Simulation summary

- Ti2C (space group R-3m): DFT (LDA) density of electronic states g(E) within roughly 0.2 eV on either side of the Fermi level 0.601 states/eV per atom, Fermi-surface average of vF 3.042 10⁵ m/s
- Al3B2P3N2 (space group R3m, rhombohedral): DFT-HSE06 density of electronic states g(E) within roughly 0.2 eV on either side of the Fermi level 0.065 states/eV per atom
- H-phase Ti2AlC: r2SCAN+SOC density of electronic states g(E) within roughly 0.2 eV on either side of the Fermi level 0.320 states/eV per atom
- HfTiTaPd (space group P4mm, tetragonal): DFT-PBEsol density of electronic states g(E) within roughly 0.2 eV on either side of the Fermi level 0.836 states/eV per atom, Fermi-surface average of vF 4.011 10⁵ m/s, Hill shear modulus 43.62 GPa, Young's modulus (Voigt–Reuss–Hill average) 120.1 GPa, stiffness matrix element C11 189.8 GPa, stiffness matrix element C12 166.8 GPa